formula & symmetry & case & functional & μ(Cr) in the lowest-energy state [μB] \\
\hline
ZrSi2 & Cmcm & Cr diffusing by the vacancy mechanism, Zr-site substitution with a V_Zr partner, c < a < b setting & optB86b-vdW on r2SCAN geometries & 1.65 \\